Crystal	Symmetry	Method	Magnetic moment [μB/atom]
CaCo2O4	I-4	PBE	0.18
tetragonal Ga2NbTi	I4/mmm, tetragonal	r2SCAN	0.00
tetragonal PtNi2Fe	P4/mmm, tetragonal	r2SCAN+rVV10	1.31
triclinic Ni2Li3F9	P1, triclinic	r2SCAN+U	0.14
tetragonal VFePb2O6	P4/mmm, tetragonal	r2SCAN+U	0.00
tetragonal Au2PdMn6	I4/mmm, tetragonal	r2SCAN	0.00
anti-ReO3 cuprous nitride	-	r2SCANh	0.00
tetragonal Be2Ir2Lu	I4/mmm, tetragonal	r2SCAN	0.00
orthorhombic Li2B2Se5	Cmcm, orthorhombic	PBE	0.00
trigonal CuK2P	P3121, trigonal	HSE06	0.00
cubic ZnLi2F4	Fd-3m, cubic	r2SCAN	0.00
trigonal Mn2TeO6	P312, trigonal	r2SCAN+rVV10	0.00